Simulation summary

At the transition-state theory on rev-vdW-DF2//r2SCAN+rVV10 level, the reaction O-H* + Ge2H6 → O-GeH2(GeH3)* + H2 on amorphous SiO2 with 4.1 OH per nm² (1.45 nm² cell, gas at 10 Pa) (remark: not checked against measurements; one patch of a glass that a learned potential made; the slab has a lower form) shows a lg(k_des/s⁻¹) for gaseous product desorption, T = 250 °C of 12.7. At the transition-state theory on r2SCAN+rVV10 level, the reaction Ru(tmm)(CO)3 → Ru(tmm)(CO)2* + CO (Ru(tmm)(CO)3 = tricarbonyl(trimethylenemethane)ruthenium) at a full inhibitor layer of 2,2,6,6-tetramethyl-3,5-heptanedione (enol) (bound by Hthd + NH2* → C11H19O2* + NH3; 1.7 per nm²), less one molecule per cell, on amorphous Si3N4 with 4.3 NH2 and 4.3 NH per nm² (1.16 nm² cell, gas at 10 Pa) (remark: not checked against measurements; its edge-sharing tetrahedra may be unusually reactive; one patch of a glass that a learned potential made; the reference layer relaxed to a lower form; the slab has a lower form; with estimated vibrations) shows a lg(k_des/s⁻¹) for gaseous product desorption, T = 250 °C of 12.6 and a log10 of the reaction probability at 250 °C of -16.0.